Calculated properties

w-BAs, neutral missing B atom (v_B), 36 atoms/cell; DFT (LDA) (remark: doubtful); net μ_spin per cell: 0.002 μ_B; highest spin magnetic moment among all atomic sites: 0.000 μ_B
ScSbSe2Te (R3m); DFT (LDA) (remark: doubtful: it includes the strain energy of another functional's geometry); formation energy from the elements: -0.85 eV/atom
rhombohedral HgZnSeTe(11-20) surface (R3m, No. 160), thickness t = 6.5 Å; DFT-HSE06; CBM depth below vacuum: 3.94 eV
Hf2Te3S3, neutral missing Hf atom (v_Hf) (site 1 of 2) in a sheet, 32 atoms/cell; DFT-PBE; density of states within about 0.4 eV of the Fermi energy: 0.161 states/eV per atom
chalcostibite CuSbS2(010) surface, thickness t = 5.7 Å; PET-MAD-S 1.6 (machine-learned potential); surface energy σ: 0.37 J/m^2
GaP(110) surface, thickness t = 7.7 Å; RPBE; CBM depth below vacuum: 3.93 eV [lab value: electron affinity = 3.45 eV (single crystal, (110) face, cleaved surface, approximate preliminary value, photoemission)]
HfPt3S3Se5 (Pm), sheet, 1 layer; PBE+D3(BJ); formation energy from the elements: -0.52 eV/atom
rutile MgF2(110) surface, thickness t = 9.8 Å; DFT-PBE; CBM depth below vacuum: 2.80 eV
MgZnO2 (R-3m), (10-10) surface, 3.5 Å film; HSE06@PBE; CBM depth below vacuum: 3.70 eV
Ge2BiSbTe5 (Cm), (010) surface, 12.1 Å film; HSE06@PBE; CBM depth below vacuum: 3.83 eV
Li2GaAlTe4 (I-4), Br substituting for Te, 6.25% Br; DFT-PBE; a: 6.386 Å; c lattice constant: 12.11 Å; average bond length at the dopant site (4 nearest neighbors): 2.770 Å; relative variation of the volume per atom: 0.605 %
monoclinic Pb4S2SeTe(100) surface (C2/m, No. 12), thickness t = 21.1 Å; DFT-r2SCAN; mean NN distance: 2.883 Å; vertical distance between the film's topmost and bottommost nuclei: 21.00 Å; closest atom–atom distance: 2.599 Å
rhombohedral Al3Ni2 (R-3m, No. 166); DFT-PBEsol; volume per atom: 13.0 Å³ per atom
tetragonal Al2SbAs (P-4m2, No. 115); AM05; calculated width of the largest electronic gap close to EF: 0.689 eV; calculated electronic gap between occupied and empty levels: 0.689 eV
monoclinic Cd3HgSTe2Se (Cm, No. 8); DFT-r2SCAN; calculated electronic band gap: 0.54 eV
hexagonal antiperovskite Ba3NSb (P63/mmc, No. 194); PET-OMAD-S (machine-learned potential); volume per atom: 32.2 Å³ per atom
monoclinic La2TaNbO8 (C2, No. 5); HSE06@PBE; calculated width of the largest electronic gap close to EF: 5.753 eV; calculated electronic gap between occupied and empty levels: 5.753 eV
triclinic As2S3 (P-1, No. 2), free-standing 2D crystal, 2L; DFT (LDA); calculated electronic band gap: 1.79 eV [lab value: bulk As2S3 (amorphous): optical gap = 2.41 eV (295 K, Tauc plot)]
C, substitutional Si dopant (Si_C) in a sheet, substitution level 1/32; DFT-PBEsol (remark: doubtful); CBM depth below vacuum: 4.22 eV
In2SeS (Cm), sheet, 1 layer; r2SCAN+D3(BJ); calculated electronic band gap: 2.22 eV
rock salt ZrC(001) surface, thickness t = 9.3 Å; DFT-r2SCAN; work function φ: 3.88 eV [lab value: ZrC (Fm-3m): work function = 3.8 eV]
MgO, neutral missing Mg atom (v_Mg), in the oxygen-rich limit, using a cell of 54 atoms; DFT (LDA); ΔEf: 2.74 eV
orthorhombic KC(100) surface (Immm, No. 71), thickness t = 9.3 Å; DFT-PBEsol; ionization potential (IP): 3.79 eV
Al2InGaTe3Se (Immm), (010) surface, 5.8 Å film; DFT (LDA) (remark: doubtful: it includes the strain energy of another functional's geometry); surface energy σ: 0.29 J/m^2
FeGe2 (I4/mcm), (101) surface, 3.7 Å film; DFT-PBE (remark: not the ground state; doubtful: it includes the strain energy of another functional's geometry); surface energy σ: 1.05 J/m^2
trigonal Cr2C(10-10) surface (P-3m1, No. 164), thickness t = 12.1 Å; DFT-PBE (remark: doubtful); work function φ: 3.58 eV
monoclinic WTi3Si3Ge (Pm, No. 6); DFT-PBE; density of states within about 0.4 eV of the Fermi energy: 0.589 states/eV per atom
Ga2InAsSb2 (I-4m2), (100) surface, 8.3 Å film; DFT-PBEsol; density of states within about 0.2 eV of the Fermi energy: 0.455 states/eV per atom
BaPCl (Cc), (010) surface, 4.7 Å film; HSE06@PBE; CBM depth below vacuum: 2.17 eV
tetragonal TaSiAs(100) surface (P4/nmm, No. 129), thickness t = 8.7 Å; DFT-PBE (remark: doubtful: it includes the strain energy of another functional's geometry); surface energy σ: 1.96 J/m^2
monoclinic In5AlN2Sb4 (Pm, No. 6), neutral missing Sb atom (v_Sb) (site 1 of 4), 24 atoms/cell; DFT-r2SCAN; average outward displacement of the defect's nearest neighbors: -0.247 Å; maximum atomic displacement in the host lattice: 0.698 Å
corundum-type V2O3(0001) surface, thickness t = 4.8 Å; WC (remark: doubtful: it includes the strain energy of another functional's geometry); surface energy σ: 1.76 J/m^2